Simulation summary

Calculations on a niobium dopant on a gallium site in monoclinic gallium oxide (q = +2 defect at the Ga(oct) position) with HSE06 hybrid DFT yield a Nb–O distance to the 2 nearest O neighbors of 1.89 Å, a longitudinal force constant ΦL(Nb–O) for the 2 O atoms nearest to Nb of 15.7 eV/Å², a Nb–O distance (3rd nearest O atom) of 1.95 Å, a spring constant for stretching between niobium and the 3rd closest oxygen atom of 9.8 eV/Å², a separation between niobium and its 4th closest neighboring oxygen atom of 2.01 Å and a Nb–O stretching force constant for the 4th nearest O atom of 6.9 eV/Å². With GGA-PBEsol, we obtain for a niobium dopant on a hafnium site in m-hafnium oxide (q = +1) a shortest Nb–O interatomic distance of 1.93 Å, a spring constant for stretching between niobium and the closest oxygen atom of 10.2 eV/Å², a Nb–O distance to the 2nd nearest O atom of 1.95 Å, a Nb–O stretching force constant for the 2nd nearest O atom of 7.6 eV/Å², a 3rd to 4th shortest Nb–O interatomic distance of 2.06 Å and a Nb–O stretching force constant for the 3rd to 4th nearest O atoms of 4.2 eV/Å². With r2SCAN meta-GGA, we obtain for Nb on Mg's site in MgO (Fm-3m) (neutral, 3 unpaired electrons) a Nb–O distance to the 6 nearest O neighbors of 2.21 Å and a longitudinal force constant ΦL(Nb–O) for the 6 O atoms nearest to Nb of 7.5 eV/Å².